Co2CuAl3 (P4/mmm) was studied in DFT (r2SCAN), where its mean atomic volume equals 11.8 A^3/atom. stannite Cu2CdSiTe4 (I-42m) was studied in TASK, where its harmonic mean of the directional hole effective masses equals 0.258 m_e. Within HSE03, YFeC2 (P4/nmm) (on the lattice of LuFeC2) is found to have a total magnetic moment per atom of 0.39 μB/atom. Co5Pd2Ni (R3m) was studied in PET-OMat-S (machine-learned potential), where its wavenumber of the lowest-lying optical phonon at the Brillouin zone centre (negative if imaginary) equals 50.21 cm⁻¹. La2SnBr2 (R-3m) (on the lattice of La2SnI2) was studied in DFT (LDA), where its calculated direct band gap equals 0.542 eV. Within r2SCAN0, chalcopyrite zinc germanium diarsenide is found to have a calculated bandgap energy of 1.77 eV. In the lab, ZnGeAs2 (I-42d) shows a band gap of 1.15 eV (chalcopyrite, at Γ). Within DFT (r2SCAN), NpAsTe (P4/nmm) is found to have a formation enthalpy of -1.08 eV per atom. Within CHGNet 0.3.0 (machine-learned potential), hanawaltite (Hg7O3Cl2) (+2% (001) biaxial strain) is found to have a strain energy of 0.902 meV per atom and a half-trace of the in-plane stress tensor (compression negative) of 0.250 GPa.